Formula, Symmetry, System, measured, Functional, θ_D from the mean sound velocity [K]
Nb₂Al, "I4/mmm, no. 139", -, -, HSE06 hybrid DFT, 259.5
Pt₃In, "I4/mmm, no. 139", -, "Pt3In (Cu3Au type, Pm-3m): Debye temperature 272 K (calorimetric, extrapolated to 0 K)", rev-vdW-DF2, 226.2
Nb2ZrTaW4Si4, Amm2, -, -, DFT (PBEsol), 416.5
Li₂HgSiSe₄, "I4̄2m, no. 121", -, -, WC, 181.6
ordered Sn₀.₃₇₅Si₀.₆₂₅, "Pmm2, no. 25", -, -, GFN1-xTB (tight binding), 287.9
NaLuTe2, P63/mmc, -, -, DFT (PBEsol), 168.8
fcc Co, -, -, Debye temperature 410 K (cubic), r2SCAN meta-GGA, 521.7
RbMg3CdP3, Pmm2, -, -, DFT (PBEsol), 261.0
AlB2-type TaB₂, "P6/mmm, no. 191", -, Debye temperature 545 K, r²SCAN+rVV10, 651.2
TaIrSi, "Pnma, no. 62", -, -, DFT (PBEsol), 405.9
Mg₅Pt₆Al, "Immm, no. 71", -, -, DFT (PBEsol), 331.5
CdWN₂, "P6₃/mmc, no. 194", fixed ZnWN₂ cell, -, DFT (PBEsol), 538.2
Ca₃STe₂, "P3̄m1, no. 164", -, -, AM05, 289.8
Sc₃S₄, "Cmmm, no. 65", -, -, DFT (PBEsol), 505.4
Ni₃Zn₃Ga₂, "Pmmm, no. 47", -, -, r2SCAN meta-GGA, 323.4
Zr₂NbRh₂, "Immm, no. 71", -, -, HSE06 hybrid DFT, 280.8
Li₃AcAs₂, "P3̄m1, no. 164", -, -, HSE06 hybrid DFT, 323.7
Y₂S₂Se, "Immm, no. 71", -, -, PET-OMAD-S+D3(BJ) (machine-learned potential), 281.3
ordered Hg₀.₂₅Cd₀.₇₅S, "R3m, no. 160", -, -, DFT (PBEsol), 201.9
BiAlO₃, "P2₁/m, no. 11", -, -, DFT (PBEsol), 344.6
Pb₄ZnSeTe₄, "I4/mmm, no. 139", -, -, DFT (PBEsol), 176.9
AmCl2, P21/c, -, -, DFT (PBEsol), 147.1
LaRuSi₂, "Cmcm, no. 63", -, -, DFT (PBEsol), 408.9
GaB3NPAs2, Cm, -, -, PET-OMAD-S+D3(BJ) (machine-learned potential), 662.4